compound, space group, theory, remark, formation enthalpy [eV atom⁻¹]
Nb2ZrC2, R-3m, r2SCAN+D3(BJ)+SOC, -, -0.8
Ga2Cu2Se3S, C2, r²SCAN, -, -0.6
InKS2, P3m1, HSE, -, -0.9
Mo5Zr2Ta, I4/mmm, PET-OMAD-S (machine-learned potential), -, 0.0
Ga4Rh3Ru, P4/mmm, AM05, -, -0.7
Pb3Sb2S4Te2, R-3m, optB88-vdW, -, -0.5
Al2In3As3Sb2, R3m, r²SCAN, -, -0.3
Ti4Hf2C3N, C2, GGA-PBEsol, -, -1.1
ScPdSi, P63/mmc, r²SCAN, -, -0.9
PtPd2V, P4/mmm, DFT-LDA, -, -0.3
NbCo2Si3, P-4m2, GGA-PBEsol, -, -0.5
MnCa2O3, Immm, GGA-PBEsol, -, -2.4
CdMg2BN3, P6_3/mmc, PET-OMat-S (machine-learned potential), -, -0.6
ZnY2BaSe5, I4/mcm, HSE, -, -1.8
Zn2HgCdSe4, P-42m, MACE-MPA-0 (machine-learned potential), -, -0.6
InPd6Zr, P4/mmm, DFT-LDA, doubtful: it includes the strain energy of another functional's geometry, -0.7
Sc3Sb2S, Immm, GGA-PBEsol, -, -1.3
Co2SrGe2, I4/mmm, GGA-PBEsol, -, -0.5
Y4AsP2Se, P2/m, r2SCAN+SOC, -, -2.0
BiTaO4, Pnc2, GGA-PBEsol, -, -2.2
AlAu2Zr, Fm-3m, GGA-PBEsol, -, -0.6
In2Ga4AsP3BiSb, C2, GGA-PBEsol, -, -0.1
Nb7Pt, P4/mmm, MACE-MPA-0 (machine-learned potential), -, -0.2
Ga6Ni2Zr3Hf, R3m, r²SCAN, -, -0.6